Computed values

Ge1 Li2 S1 Se2 (space group Cmc21) by PET-OMat-S (machine-learned potential) -> frequency of the lowest Γ-point optical mode (negative values denote imaginary frequencies) 48.29 1/cm
Al3 Cu2 Mn1 (space group Cmmm) by DFT (PBEsol) -> computed band gap 0.0 eV